DFT results

formula, system, method, remark, log10 of the reverse rate constant in s⁻¹ (250 °C)
a-Al2O3 with a surface OH coverage of 7.2 per nm², "reaction O-H* + Mo(PhEt)2 → O-Mo(PhEt)(PhEt·H)* (Mo(PhEt)2 = bis(ethylbenzene)molybdenum) at a full inhibitor layer of bis(dimethylamino)dimethylsilane (bound by SiMe2(NMe2)2 + H* → SiC4H12N* + C2H7N; 1.8 per nm²), less one molecule per cell,, lateral cell area 1.11 nm², under 10 Pa of gas", transition-state theory on r2SCAN+rVV10, not checked against measurements; an unconfirmed saddle; one patch of a glass that a learned potential made; the slab has a lower form; with estimated vibrations, 9.7